EI fragmentation Cr(C2H4)(CO)4 + e⁻ → [CO]⁺ + Cr(C2H4)(CO)3 + 2e⁻ (gas phase) by B2GP-PLYP-D3(BJ)//ωB97X-D3(BJ) (remark: not checked against measurements) => thermochemical reaction threshold ΔE(0 K) 15.94 eV
(10-10) face of wurtzite-phase ZnO, initially adsorbate-free, following hydrogen uptake of 4.5 atoms/nm², removal of one surface atom as H2O(g), 1.34 nm² cell by rev-vdW-DF2//r²SCAN+rVV10 (remark: not checked against measurements; an upper bound) => energy cost of removal at the easiest site found, with any ligands abstracted from the surface 0.90 eV
AlH3(N(CH3)3) adsorbed on Al/Rh-terminated RhAl(110) precovered with 15.8 Al per nm², 1.01 nm² cell by rev-vdW-DF2 (remark: this method missed its lab check on clean surfaces; the surface itself rearranges; an adsorbed state may be short-lived; it may split as it lands) => change in adsorption energy relative to the clean surface (positive = weaker binding) 1.88 eV
a-InGaO (In:Ga = 1:2), O atom (bonded to 2 In and 1 Ga; 3.61 Å from the defect) at interstitial H (charge -1; as H on metal; nearest metals Ga at 1.6 Å, Ga at 1.8 Å, Ga at 2.9 Å, Ga at 3.1 Å and In at 3.2 Å) by HSE06 on r²SCAN geometries (remark: such values missed their lab check; a learned potential made the glass; usually not the lowest form at this charge; includes a lasting rearrangement of the glass) => NQCC C_Q for ¹⁷O 5.52 MHz
rutile germanium(IV) oxide, Sc_Ge defect by r2SCAN => Bader charge on Sc for defect charge state q = -1 2.13 e
cubic molybdenum (Mo) (Im-3m), Ru_Mo-O_i pair, 108-site supercell, 2.75 Å apart, sharing no host neighbours, O beside 5 Mo by r2SCAN => change in relaxation volume upon pair formation 0.7 Å³, largest shift in position of any host atom 0.32 angstrom, Ru Bader charge -0.75 e, shortest ruthenium-molybdenum distance 2.63 angstrom, distance of the ruthenium atom from its nominal lattice position 0.16 angstrom, O Bader charge -1.24 e
amorphous InGaZnO4 with 6.9 OH per nm², reaction O-SnBr3* + H2O → O-SnBr2(OH)* + HBr (co-reactant's ligand exchange; following O-H* + SnBr4 → O-SnBr3* + HBr; the grafted Sn is bonded to three O of the surface), 1.16 nm² cell by ωB97M-V//r²SCAN+rVV10 (remark: not checked against measurements; one patch of a glass that a learned potential made; other bonds change too) => reaction energy ΔE, separated reactants → separated products 0.84 eV, reaction energy from separated reactants to adsorbed products, before desorption 0.50 eV, desorption energy of the gaseous product 0.34 eV
titanium segregated at the W(001)∥TiN(001) coincidence interface, substituting on the most open W site, one solute atom per 0.80 nm², matched at 8:9 surface cells, rotated by 45°, TiN strained by -0.2% and -0.2% by r2SCAN (remark: not checked against measurements; an idealized interface, with no sites tried inside the TiN) => segregation energy relative to a substitutional site in bulk W (negative = favorable segregation) 0.30 eV
a-GaZnO (Ga:Zn = 5:1), O atom (of a hydroxyl; neighbours Ga at 1.86 Å (which has 4 O), Ga at 2.04 Å (5 O); H at 1.007 Å; 1.01 Å from the defect) at interstitial H (charge +1; as a hydroxyl; nearest metals Ga at 2.3 Å, Ga at 2.5 Å, Zn at 2.6 Å, Ga at 2.6 Å and Zn at 3.1 Å) by r2SCAN (remark: not checked against measurements; a learned potential made the glass; without the cell's charged background, about 0.2 eV higher per unit of positive charge; with the core hole its sign may differ) => initial-state ΔBE(O 1s) vs. the O mean in the defect-free film 0.52 eV, change in the atom's initial-state O 1s binding energy on introducing the defect 0.90 eV
S-substituted 3C-SiC (F-43m) at a doping level of 1.5×10²¹ atoms/cm³ (3.12% of C lattice positions), periodic array of neutral dopants, at the undoped r2SCAN lattice, no spin-orbit coupling by TASK on r²SCAN geometries (remark: not checked against measurements) => Fermi level relative to the conduction band minimum of the undoped host at the same electron concentration with a jellium background 1.041 eV
gaseous SiHF2, name: difluorosilyl radical by binary-encounter-Bethe (BEB) theory on G0W0 levels//ωB97X-D3(BJ) (remark: not checked against measurements) => total electron-impact ionization cross section at 70 eV 5.17 Å², total electron-impact ionization cross section at 100 eV 5.33 Å², total electron-impact ionization cross section at 200 eV 4.63 Å², total electron-impact ionization cross section at 500 eV 2.94 Å², total electron-impact ionization cross section at 1000 eV 1.84 Å²
gaseous AlH2(OMe), name: dihydrido(methoxo)aluminium by binary-encounter-Bethe (BEB) theory on G0W0 levels//ωB97X-D3(BJ) (remark: not checked against measurements) => total electron-impact ionization cross section at 100 eV 8.23 Å², total electron-impact ionization cross section at 200 eV 6.49 Å², total electron-impact ionization cross section at 500 eV 3.79 Å², total electron-impact ionization cross section at 1000 eV 2.29 Å²